Simulation summary

Task: estimate the hybrid DFT (HSE06) result for a (001)-oriented In$_2$GaAlSe$_6$ surface (space group #15) (5.3 Å thick film).
Answer: surface energy 0.09 J/m²

Q: What does DFT (PBEsol) give for a (11$\bar{2}$0)-oriented Li$_2$PbF$_6$ surface (space group #162) (10.1 Å thick film)?
A: The surface energy is 0.78 J/m².

Q: What does DFT (PBEsol) give for a (010)-oriented TiAs2-type HfSb$_2$ surface (3.7 Å thick film)?
A: The surface energy is 0.96 J/m².

Q: What does SevenNet-l3i5 (machine-learned potential) give for a (110)-oriented Hf$_4$CoAg surface (space group #123) (6.7 Å thick film)?
A: The surface energy is 1.47 J/m².

Task: estimate the DFT (PBEsol) result for the (010) surface of RuAgO4 (space group P-1) (9.6 Å film).
Answer: surface energy 0.35 J/m²

Task: estimate the DFT (PBEsol) result for a (11$\bar{2}$0)-oriented SrCaAu$_2$Zn$_2$ surface (space group #164) (6.8 Å thick film).
Answer: surface energy 0.93 J/m²

Q: What does DFT (PBEsol) give for the (10-11) surface of SrTiO3 (space group R-3) (8.9 Å film)?
A: The surface energy is 0.74 J/m².

Task: estimate the hybrid DFT (HSE06) result for the (110) surface of ScHfIrCu (space group F-43m) (6.8 Å film) (remark: doubtful: it includes the strain energy of another functional's geometry).
Answer: surface energy 1.63 J/m²

Task: estimate the MACE-MPA-0 (machine-learned potential) result for a (11$\bar{2}$0)-oriented Ta$_3$Ru$_4$Al surface (space group #166) (6.6 Å thick film).
Answer: surface energy 2.04 J/m²

Q: What does vdW-DF-cx give for a (10$\bar{1}$0)-oriented SrAgIn surface (space group #189) (6.7 Å thick film) (remark: doubtful: it includes the strain energy of another functional's geometry)?
A: The surface energy is 0.94 J/m².

Task: estimate the DFT (r2SCAN) result for a (11$\bar{2}$0)-oriented Ti$_4$InBiN$_2$ surface (space group #187) (4.8 Å thick film).
Answer: surface energy 1.40 J/m²

Q: What does MACE-MPA-0 (machine-learned potential) give for a (10$\bar{1}$0)-oriented Hf$_5$In surface (space group #189) (4.7 Å thick film)?
A: The surface energy is 1.91 J/m².

Task: estimate the PET-OMat-S (machine-learned potential) result for the (010) surface of MgSm2IrO6 (space group P21/c) (8.4 Å film).
Answer: surface energy 1.45 J/m²

Q: What does DFT (LDA) give for the (110) surface of RuRh2Pt (space group P4mm) (3.8 Å film) (remark: doubtful: it includes the strain energy of another functional's geometry)?
A: The surface energy is 3.15 J/m².

Q: What does hybrid DFT (HSE06) give for a (110)-oriented Y$_3$CoTe surface (space group #11) (3.5 Å thick film) (remark: doubtful: it includes the strain energy of another functional's geometry)?
A: The surface energy is 0.94 J/m².

Task: estimate the SevenNet-0 (machine-learned potential) result for a (101)-oriented Co$_2$Pt$_3$Cu surface (space group #123) (7.8 Å thick film).
Answer: surface energy 1.95 J/m²